Simulation summary

PBE0-D3(BJ)/SMD//B3LYP-D4 gives H3PO4-induced Si–N bond breaking in water at the SiH-NH vertex of a Si4(NH)6 cage that represents silicon nitride and carries H at its remaining vertices (microsolvated by 3 additional H2O, c(etchant) = 1 mol/L, direct path without an adduct) (remark: this method missed its lab check) a Gibbs free energy of the reactant complex relative to the separated reactants at 25 °C of -16.3 kJ/mol, a ΔG(25 °C) for separated reactants → TS (Si–N cleavage with Si–O formation and 3 H transfers) of -2.1 kJ/mol and a G(product complex) − G(separated reactants) at 25 °C of -123.9 kJ/mol.
rev-vdW-DF2 gives CH2CHCHC* on Co/Si-terminated CoSi(100) a Bader net charge Q_ads of -1.55 e, a work function change upon adsorption at one adsorbate per 1.17 nm² of -0.36 eV and a top harmonic vibrational frequency of the adsorbed species of 3115 cm-1.
r2SCAN meta-GGA gives a Zn atom (bonded to 4 O; 3.96 Å from the defect) at an O vacancy (charge 0; the missing O was bonded to 1 In, 1 Ga and 2 Zn; nearest metals Ga at 1.4 Å, Zn at 1.4 Å, In at 2.5 Å, Zn at 2.7 Å and Zn at 3.4 Å) in amorphous InGaZnO_x (In/Ga/Zn molar ratio 1/3/2) (remark: not checked against measurements; a learned potential made the glass; with the core hole its sign may differ) a Zn 1s XPS binding energy shift (initial-state approximation) referenced to the mean of all Zn sites in the defect-free film of 0.18 eV and a Zn 1s binding energy shift in the initial-state approximation, relative to the same atom without the defect of 0.04 eV.
CCSD(T)//ωB97X-D3(BJ) predicts that the gas-phase dissociative electron attachment e⁻ + ZrOCl → ZrO⁻ + Cl (remark: not checked against measurements; some of this molecule's thresholds have a large triples correction) has a thermodynamic threshold (T = 0 K) of 3.53 eV.
LAK on r²SCAN geometries predicts that a Zn atom (bonded to 4 O at 1.92 to 2.09 Å) in InGaZnO4 (amorphous, quench rate = 3 K/ps) (undefected host, quenched structure no. 2) (remark: such values missed their lab check; a learned potential made the glass) has a zinc-67 quadrupolar coupling C_Q of 23.5 MHz.
r²SCAN+rVV10//rev-vdW-DF2 predicts that atomic I adsorbed on Al-terminated RuAl(100) (remark: the same calculation in rev-vdW-DF2 missed its lab check) has an adsorption energy ΔE_ads (exothermic negative) of -3.10 eV and a formation energy referenced to gas-phase HI and H2 of -2.01 eV.
HSE06 on r²SCAN geometries predicts that an O atom (bonded to 1 In and 3 Zn; 3.41 Å from the defect) at interstitial H (charge -1; as H on metal; nearest metals In at 1.8 Å, Zn at 2.2 Å, Zn at 2.5 Å, Zn at 3.2 Å and In at 3.3 Å) in amorphous In-Ga-Zn oxide (In:Ga:Zn = 5:1:6) (remark: such values missed their lab check; a learned potential made the glass; usually not the lowest form at this charge) has a ¹⁷O quadrupole coupling C_Q (eQV_zz/h) of 2.19 MHz.
HSE06 (relaxed in HSE06) predicts that self-trapped holes (a peroxide at charge +2) in amorphous In-Zn oxide (In:Zn = 5:1) (on atoms within a few Å of an O site at the top of the valence band, originally bonded to Zn at 1.94 Å, In at 2.08 Å, In at 2.11 Å, Zn at 2.18 Å) (remark: a learned potential made the glass; not checked against measurements, and a related check on crystals missed; one site in one model) has a (+2/0) thermodynamic transition level below the conduction band edge of 0.98 eV, a (+2/+1) thermodynamic transition level below the conduction band edge of 0.21 eV, a (+1/0) thermodynamic transition level below the conduction band edge of 1.75 eV, a (+2/0) thermodynamic transition level above the valence band edge of 1.03 eV, a (+2/+1) thermodynamic transition level above the valence band edge of 1.80 eV and a (+1/0) thermodynamic transition level above the valence band edge of 0.26 eV.
r²SCAN+rVV10 predicts that the reaction Ru(EtCp)2 → C14H17Ru* + H* (by C-H scission; Ru(EtCp)2 = bis(ethylcyclopentadienyl)ruthenium) at a full inhibitor layer of diethyl sulfide (bound by Et2S → C4H9S* + ½ H2; 2.7 per nm²) on bare Cu(111) (1.48 nm² cell) (remark: an unconfirmed saddle; the inhibitors move aside, over an unknown barrier) has a C–H distance of the forming or breaking bond in the activated complex of 1.72 Å, a H–Cu distance of the forming or breaking bond in the activated complex of 1.77 Å and a C–Cu distance of the forming or breaking bond in the activated complex of 2.15 Å.
r2SCAN meta-GGA gives an O atom (bonded to 3 Ga at 1.85 to 1.89 Å) in amorphous Ga2O3 (undefected host, quenched structure no. 4) (remark: such values missed their lab check; a learned potential made the glass) a ¹⁷O quadrupole coupling C_Q (eQV_zz/h) of 5.48 MHz and a quadrupolar asymmetry parameter ηQ of 0.32.
rev-vdW-DF2 gives a 3-atom Rh cluster on α-cristobalite SiO2(101) with 4.9 single silanols per nm² (unreacted with the surface) (remark: the same calculation in r2SCAN+rVV10 missed its lab check; may include a change of the surface itself; rests on an intact structure that is metastable against reacting with the surface; the flat form isn't level) an energy of the heaped or upright form less the flat-lying form of -0.24 eV.
ωB97M-V/SMD//B3LYP-D4 gives the reaction of H2O2 with Si(OH)(GeH3)(SiH3)2 in water to give H2O and Si(OH)(SiH3)2(OGeH3) (undissociated species, c = 1 mol/L, pure H2O as implicit solvent only) (remark: checked against only a few measurements) a ΔG at 25 °C of -444.5 kJ/mol and an electronic energy change of the reaction of -457.7 kJ/mol.
PBE0-D3(BJ)//ωB97X-D3(BJ) predicts that the formation of the PH(SH)⁺/H⁻ ion pair in electron collisions with free PH2(SH) molecules (remark: not checked against measurements) has a thermodynamic threshold (T = 0 K) of 10.72 eV.
r2SCAN meta-GGA predicts that the Σ43 (761)[-111] symmetric tilt grain boundary in fcc Ir (remark: not checked against measurements; may depend on the cell's size) has a work of separation (W_sep) of 4.64 J/m2.
HSE06-D3(BJ)//r²SCAN+rVV10 gives the etch step (*O)SiF3 + HF(g) → *OH + SiF4(g) (HF breaking the last Si-O back bond; once the site has reacted with 2 HF; the site also has a dative bond to *NH2) on amorphous Si2N2O with 1.7 NH2, 3.4 OH and 3.4 NH per nm² (at the Si that starts bonded to F at 1.64, F at 1.64, F at 1.67, N at 1.75 and O at 1.77 Å, whose 1.77 Å bond breaks, 1.18 nm² cell) (remark: not checked against measurements; one patch of a glass that a learned potential made; one site of one small amorphous model; the reference surface relaxed to a lower form; the surface is metastable, as it has a lower form) an energy of adsorption before reaction (negative = favourable) of -0.67 eV and a ΔE_rxn (separated reactants → separated products, best site found) of -0.33 eV.
HSE06 on r²SCAN geometries gives an O atom (bonded to 3 Ga; 2.95 Å from the defect) at interstitial H (charge +1; as a hydroxyl; nearest metals Ga at 2.5 Å, Ga at 2.5 Å, Ga at 2.7 Å, Ga at 2.7 Å and Ga at 2.8 Å) in amorphous InGaZnO_x (In/Ga/Zn molar ratio 1/4/1) (remark: such values missed their lab check; a learned potential made the glass) a ¹⁷O quadrupole coupling C_Q (eQV_zz/h) of 4.61 MHz.
DFT (PBEsol) predicts that Hf0.5Zr0.5O2:Ti (Pca2₁, Ti on 18.8% of cation sites) (unstressed, one Hf13Zr13Ti6O64 SQS, uniform polarization inversion, polar → tetragonal → reversed polar) (remark: the same calculation in r2SCAN+rVV10 missed its lab check; the tetragonal structure is distorted; real films switch at far lower fields) has an intrinsic coercive field from the maximum slope of the switching path, forward of 14.6 MV/cm and an intrinsic coercive field from the maximum slope of the switching path, backward of 10.6 MV/cm.
HSE06 hybrid DFT gives an H atom in an interstitial position near the boundary between monoclinic HfO2(001) and amorphous SiO2 (0.6 Å into the monoclinic HfO2 from interface 2, bonded to 1 O at charge +2, bonded to 1 Hf + 1 Si at charge -1) (remark: one site in one model; one charge is only metastable; its depth differs with its charge; this method missed its lab check) a +2/+1 transition energy with respect to the valence-band top of monoclinic HfO2 of -0.33 eV, a depth of the (+2/+1) transition level below the m-HfO2 conduction-band edge of 6.02 eV, a thermodynamic charge-state transition energy (+2/+1) measured from the valence band top of amorphous SiO2 of 0.28 eV and a trap level (+2/+1) below EC of a-SiO2 of 7.20 eV.
r²SCAN (VASP) predicts that Bi on Au's site at the intrinsic stacking fault on (111) in Au (space group Fm-3m) has a Bader charge on Bi at the site closest to the fault plane of 0.8 e, a closest bismuth–gold contact at the position nearest the plane of the fault of 2.994 Å, an off-center displacement of Bi at the site closest to the fault plane of 0.02 Å, a Bader charge of Bi far from the fault of 0.8 e, a shortest Bi–Au bond length far from the fault of 2.986 Å and a distance of the Bi atom from its ideal site in the bulk-like region far from the fault of 0.00 Å.
harmonic transition-state theory on RPBE//rev-vdW-DF2 predicts that the surface reaction CHCHCHCO_ads → CCHCHCO_ads + H_ads on single-crystal Rh(111) has a log10 k_fwd (s⁻¹) at 200 °C of 10.5, a log10 k_fwd (s⁻¹) at 300 °C of 11.0, a log10 k_fwd (s⁻¹) at 400 °C of 11.4 and a lg(k_rev/s⁻¹) at 300 °C, site-normalised, unit coverages of 7.9.
HSE06-D3(BJ)//r²SCAN+rVV10 predicts that the etch step (*N)2HfF2 + HF(g) + H2O(g) → (*N)HfF3 + *NH + H2O(g) (HF breaking the Hf-N back bond, with H2O as the proton's relay; once the site has reacted with 1 HF; Hf in place of the reacting Si atom; the site also has a dative bond to *NH; the site also has a dative bond to *NH2) on β-phase Si3N4 (0001) surface functionalized with NH2 at 6.0 groups/nm² and NH at 6.0 groups/nm² (in-plane cell area of 1.50 nm²) has a calculated electronic gap of the starting thin slab model, counting surface states of 4.52 eV, a highest occupied level of the slab relative to the vacuum level before reaction of -5.33 eV and a slab LUMO energy vs. vacuum before the reaction step of -0.81 eV.
PBEsol ΔSCF on r²SCAN+rVV10 geometries gives an N atom (bonded to 2 C and Hf, and to Ti of the surface; one of 2 alike) of intact adsorbed Hf(NMe2)4 on bare TiSi2 (001) substrate (C54 phase) (θ = 0.64 nm⁻²) (remark: not checked against measurements; the thin slab distorts; the surface is metastable, as it has a lower form) a ΔBE(N 1s) vs. N bonded to 2 C and Hf in Hf(NMe2)4(g) after adding Φ of the adsorbate-free surface of -0.81 eV.
HSE06 hybrid DFT gives Cl on Si's site in diamond cubic Si (space group Fd-3m) a ZPL (h⁺ capture at q = 0) of 0.80 eV.
DFT (PBEsol) gives the band of the antisymmetric Zn-O stretch of O bonded to four Zn (mixed with the skeletal bend at Zn bonded to two F and two O; skeletal bend at Zn bonded to F and three O; 8 modes per cell) on fluorinated wurtzite ZnO(10-10), with 11.9 F per nm² (simulation cell of 1.3 nm²) a ⟨d⟩ of the stretching bonds of 1.954 Å.
a collision-limit estimate on ωB97M-V//PBE0-D3(BJ) predicts that the gas-phase reaction Rh(MeCp)(cod) → Rh(MeCp) + cod (cod: 1,5-cyclooctadiene) (remark: not checked against measurements; unsure, as CCSD(T) disagrees) has an upper limit of log10 k∞ (k∞ in s⁻¹) at 200 °C of -15.9, an upper limit of log10 k∞ (k∞ in s⁻¹) at 300 °C of -9.4 and an upper limit of log10 k∞ (k∞ in s⁻¹) at 400 °C of -4.8.
rev-vdW-DF2//r²SCAN+rVV10 predicts that the reaction [O]* + Mo(CO)6 → [O]Mo(CO)5* + CO at a full inhibitor layer of butanoic acid (bound by nPrCOOH → C4H7O* + O* + ½ H2; 3.9 per nm²), less one molecule per cell, on pristine Mo(110) (supercell area of 1.54 nm²) (remark: not checked against measurements; other bonds change too) has a reaction energy from the separated reactants to the adsorbed products of -1.10 eV and a ΔEr for non-interacting reactants going to non-interacting products of -0.34 eV.
RPBE+D4 gives Ru self-diffusion in bulk Ru (remark: the same calculation in r2SCAN missed its lab check) an E_f(V_Ru) of 3.34 eV and a Ru self-interstitial formation energy of 9.05 eV.
DFT-LDA gives w-Al0.75Sc0.25N:La with La at 8.33% of cation sites (σ = 0, Al32Sc12La4N48 SQS (one configuration), homogeneous P reversal, wurtzite → h-BN-like → inverted wurtzite) (remark: the same calculation in r2SCAN+rVV10 missed its lab check; real films switch at far lower fields) an intrinsic coercive field from the maximum slope of the switching path, forward of 16.7 MV/cm and an intrinsic coercive field from the maximum slope of the switching path, backward of 17.0 MV/cm.
r²SCAN with half a core hole gives an O atom (neighbours In at 2.04 Å (which has 4 O), In at 2.06 Å (5 O), In at 2.09 Å (5 O); 2.54 Å from the defect) at an O vacancy (charge 0; the missing O was bonded to 2 In and 1 Ga; nearest metals Ga at 1.6 Å, In at 2.2 Å, In at 2.6 Å, Ga at 3.0 Å and In at 3.6 Å) in non-crystalline In-Ga oxide of metal composition In:Ga = 3:1 (remark: such values missed their lab check; a learned potential made the glass) an O K-edge absorption onset shift relative to the same atom without the defect of -0.43 eV and an E_centroid(with defect) − E_centroid(without defect) for the same atom's O K-edge absorption of 0.10 eV.
DFT (PBEsol) predicts that wurtzite-type BeO (unstrained) (remark: not checked against measurements) has a clamped static relative permittivity perpendicular to the c axis of 6.85, a clamped static relative permittivity along the c axis of 7.66, an ε∞,⊥ of 3.12 and a high-frequency relative permittivity ε∞ along c of 3.19.
HSE06 hybrid DFT gives a hydrogen interstitial defect in anatase TiO2 (space group I41/amd, tetragonal) (lowest-energy configuration for each charge state) (remark: an unsure charge correction; not checked against measurements) a ΔEf (q = +1, EF = E_VBM) at a hydrostatic volume change ΔV/V0 = +1.5% of -54 meV, a change in defect formation energy at +2% biaxial strain in the (001) plane for charge state +1, with the Fermi level at the VBM of -84 meV and a change in defect formation energy at +1% strain under uniaxial stress along [100] for charge state +1, most favorable orientation, Fermi level at the VBM of -28 meV.
CCSD(T)//ωB97X-D3(BJ) predicts that cleavage of the HfF(OH)–OH bond in gas-phase HfF(OH)2 (remark: not checked against measurements) has an energy required to break the bond at T = 0 K of 5.36 eV.